Simulation summary

magnesium-doped Hf0.5Zr0.5O2 in the polar Pca2_1 phase, Mg on 9.38% of cation sites with compensating V_O on 4.69% of O sites, fully relaxed, single Zr15Hf14Mg3O61 SQS
functional: r2SCAN+rVV10
mean static permittivity (at fixed strain): 24.9
static permittivity along the long axis a (at fixed strain): 20.0
static permittivity along b (at fixed strain): 24.5
static permittivity along the polar axis c (at fixed strain): 30.3

oxygen-vacancy–nitrogen complex near the interface of an amorphous SiO2 film on amorphous InGaZnO4, 0.3 Å from interface 1 on the amorphous SiO2 side
functional: HISS
remark: one site in one model; includes a wider rearrangement of the stack; the same calculation in HSE06 missed its lab check
transition level above valence band of amorphous InGaZnO4 (+3/+1): 2.15 eV
transition level above valence band of amorphous InGaZnO4 (+1/-1): 2.59 eV